| Formula | Symmetry | Case | Functional | Result |
|---|---|---|---|---|
| Pb2O3 | P21/c | Pb 4f7/2 core level | HSE06 | binding energy from the valence band top 134.72 eV |
| Ba6Lu2O18W3 | R-3m, #166 | - | HSE06 | electronic permittivity 4.17; refractive index 2.04; birefringence 0.050; reflectance below the gap 0.117; electronic polarisability 51.8 Å³ per formula unit |